Calculated properties

Sr2Bi2O2S3 in C2/m, no. 12 was studied in r2SCAN shifted to the HSE06 gap+SOC, where its static refractive index n(0) equals 2.82, its high-frequency dielectric constant equals 7.95, its refractive index at 589 nm equals 3.36, its optical anisotropy Δn in the long-wavelength limit equals 0.844, its Δn(589 nm) equals 1.487 and its direct-transition absorption onset at α = 1 × 10⁴ cm⁻¹ equals 1.72 eV.
Al2TiO5 in Cmc2_1, no. 36 was studied in r²SCAN, where its mean Bader atomic volume of aluminum equals 3.3 Å^3, its mean Bader atomic volume of titanium equals 6.9 Å^3 and its mean Bader atomic volume of oxygen equals 13.6 Å^3.
NiReF6 in R-3, no. 148 was studied in r2SCAN+U, where its Re quadrupolar coupling constant CQ (absolute value) equals 105 MHz, its highest ν_NQR(Re) equals 31.5 MHz, its Vzz(F) equals 13.2 ×10²¹ V/m² and its η of the EFG at F equals 0.29.
CsCuH2F8 in C2/m, no. 12 was studied in r²SCAN, where its hole eff. mass (b direction) equals 3.7 m0 and its effective hole mass along the crystallographic c axis equals 13 m0.
Ru2O5 in C2/c, no. 15 was studied in r²SCAN, where its bulk-to-shear modulus ratio equals 1.75, its longitudinal acoustic velocity equals 6.88 km/s, its shear-wave speed cs equals 3.92 km/s, its mean sound speed equals 4.36 km/s, its T_Debye equals 591 K and its glass limit of κ_lat equals 1.7 W/(m K).
K3Ca2UTe6 in C2/m, no. 12 was studied in r2SCAN+rVV10, where its energy above the convex hull equals 0.0 meV/atom, its cohesive energy Ec equals 3.78 eV per atom, its density ρ equals 4.65 g/cc and its E_form (SOC) equals -1.440 eV per atom.
RbMnCl3 in Pm-3m, no. 221 was studied in r2SCAN+U, where its slope of ln(magnetic moment) vs. ln(volume) equals 0.12 and its bulk modulus B equals 35.1 GPa.
SrZn(SeO3)2 in P2_1/c, no. 14 was studied in r²SCAN, where its bulk modulus B0 equals 32 GPa.
Within r2SCAN+SOC, CaLaCuSe2S in Cmcm is found to have a SO split-off energy of 0.072 eV, a valence-band spin splitting of 0.00 meV, a valence-band spin-splitting coefficient α of 0.00 eV Å, a magnitude of the conduction-band spin splitting of 0.00 meV and a spin-splitting strength α in the conduction band of 0.00 eV Å.
Hf5Fe4Ni in P4/mmm was studied in r²SCAN, where its calculated VBM–CBM gap equals 0.00 eV.
Within r2SCAN shifted to the HSE06 gap, Mg8B5N10I in Imma, no. 74 is found to have a direct-transition absorption onset at α = 1 × 10⁴ cm⁻¹ of 4.95 eV, a calculated onset–gap separation (E_onset − E_gap) of 1.02 eV, a direct-transition absorption onset at α = 10 × 10⁴ cm⁻¹ of 6.04 eV, a direct contribution to the absorption coefficient at 589 nm of 0.00 per μm and an ideal solar cell efficiency η (thickness L = 0.5 μm, direct absorption) of 0.0 %.
Ti2RuSi2 in P4/mbm, no. 127 was studied in r²SCAN, where its bulk modulus B0 equals 186 GPa.
Ni2Pd2SnSi in P4mm was studied in r²SCAN, where its elastic tensor component C11 equals 188 GPa, its elastic tensor component C12 equals 159 GPa, its elastic tensor component C13 equals 133 GPa, its elastic tensor component C33 equals 252 GPa, its elastic tensor component C44 equals 51.4 GPa and its elastic tensor component C66 equals 88.3 GPa.
Cs2KScF6 in Fm-3m, no. 225 was studied in HSE06, where its calculated smallest direct gap equals 9.17 eV and its calculated electronic band gap Eg with SOC included equals 9.15 eV.
Within r2SCAN+rVV10, C8H2O4F4·2H2O in P2_1/c, no. 14 is found to have an occupation n_2p per F atom of 5.2 and an occupied F 2p band center relative to the valence band maximum of -5.94 eV.
Within r²SCAN, NiGaSi in P4/nmm, no. 129 is found to have a bulk modulus B0 of 147 GPa.
Ca2Co2Sn2C in C2/m, no. 12 was studied in r²SCAN, where its slope of ln(magnetic moment) vs. ln(volume) equals 2.05 and its bulk modulus B equals 70.9 GPa.
Within r2SCAN+U, layered LiFeO2 is found to have an electron effective mass m* of 2.20 m0.
Within r²SCAN, LaNiPtGa2 in P4/nmm, no. 129 is found to have a plasma frequency of 3.90 eV, an rms Fermi velocity ⟨v_F²⟩^(1/2) of 4.28 ×10⁵ m/s, a resistivity–mean free path product (ρλ) of 14.8 ×10⁻¹⁶ Ω m², a minimum plasma energy ħω_p of 2.57 eV, a max. plasma freq. of 4.42 eV and a ρλ product along the best axis of 11.6 ×10⁻¹⁶ Ω m².
Y2IrB10 in Pbam, no. 55 was studied in r²SCAN, where its L* equals 66, its a* value equals -2, its CIE 1976 b* coordinate equals 1 and its colour coordinate C* (CIELAB) equals 2.
BaGd2Mn2O7 in P4_2/mnm, no. 136 was studied in r2SCAN+U, where its occupation n_5p per Ba atom equals 5.9, its barium 5p band centre (filled states only, Fermi level at zero) equals -12.11 eV, its occupation n_5d per Gd atom equals 1.2, its gadolinium 5d band centre (filled states only, Fermi level at zero) equals -4.30 eV, its occupation n_4f per Gd atom equals 7.1 and its gadolinium 4f band centre (filled states only, Fermi level at zero) equals -4.32 eV.
When LaF3 (P-3c1) is measured, the band gap is 9.7 eV. Within HSE06, LaF3 in Pnma, no. 62 is found to have a calculated VBM–CBM gap of 9.74 eV.
Within r2SCAN+rVV10, C12H14O6 in C222_1, no. 20 is found to have a mean Bader charge on carbon atoms of 0.44 e, a mean Bader charge on hydrogen atoms of 0.14 e and a mean Bader charge on oxygen atoms of -1.21 e.
Within r2SCAN+rVV10, AgPd2Te4 in P2/m, no. 10 is found to have a mean Bader atomic volume of silver of 19.1 Å^3, a mean Bader atomic volume of palladium of 18.4 Å^3 and a mean Bader atomic volume of tellurium of 29.0 Å^3.